DFT results

Compound, Space group, Theory, Result
β-TaNO, P21/c, r2SCAN, static dielectric constant κ 25.2
BaCa, "Cmmm, No. 65", r2SCAN, electron-phonon resistivity at 300 K 60.5 μΩ-cm
CdZr2Au3, "P4/mmm, No. 123", r2SCAN, ΔE_f -0.47 eV/atom
HfZrZnIn, "I4/mmm, No. 139", r²SCAN+rVV10, "near-Fermi-level density of states (DOS, window half-width ≈ 0.4 eV) 0.735 states/eV per atom; energy of mixing ΔE_mix (reference states: Zr2ZnIn and Hf2ZnIn, both in space group P4/mmm) -2.707 meV/atom"